Calculated properties

Ru (0001), bare, (cyclopentadienyl)tris(dimethylamido)hafnium adsorbed on a full inhibitor layer of acetylacetone (enol) (bound by Hacac → C5H7O2* + ½ H2; 2.5 per nm²), less one molecule per cell,, in-plane cell area 1.57 nm² | r²SCAN+rVV10 | closest approach of the molecule's H to any surface Ru atom: 2.44 angstrom | vertical position of the precursor's Hf atom relative to the topmost non-hydrogen atom of the unperturbed layer, positive above: 2.5 angstrom | net Bader charge of the adsorbed molecule: 0.04 e